DFT results

Ti_i in diamond-cubic Ge (Fd-3m) (at the measured lattice, charge +2, spin 1, about C3v symmetry, nucleus: Ge with 4 Ge at 2.44 to 2.57 Å and 1 Ti at 2.58 Å, 2.58 Å from the atom with the most spin, mean of 3 alike) was studied in PBEsol on HSE06 geometries (remark: the isotropic part lacks core polarization), where its isotropic ⁷³Ge hyperfine constant equals 0.27 MHz and its ⁷³Ge anisotropic hf coupling A_aniso (A∥ = A_iso + 2A_aniso) equals 0.25 MHz.

Si on Ge's site next to a vacancy of Ge in rutile GeO2 (P42/mnm) (charge -3, spin 1/2, about C1 symmetry, nucleus: Ge with 6 O at 1.74 to 1.95 Å, 1.93 Å from the atom with the most spin) was studied in PBEsol on HSE06 geometries (remark: the isotropic part lacks core polarization), where its isotropic ⁷³Ge hyperfine constant equals 10.1 MHz and its ⁷³Ge anisotropic hf coupling A_aniso (A∥ = A_iso + 2A_aniso) equals 0.21 MHz.

The P_Ge-P_Si associate in zinc blende Si0.5Ge0.5 (an ordered alloy, charge +1, spin 1/2, about C3v symmetry, nucleus: Ge with 1 P at 2.38 Å and 3 Si at 2.39 to 2.41 Å, 2.38 Å from the atom with the most spin, mean of 3 alike) was studied in PBEsol on HSE06 geometries (remark: the isotropic part lacks core polarization), where its isotropic ⁷³Ge hyperfine constant equals 0.11 MHz and its ⁷³Ge anisotropic hf coupling A_aniso (A∥ = A_iso + 2A_aniso) equals -0.91 MHz.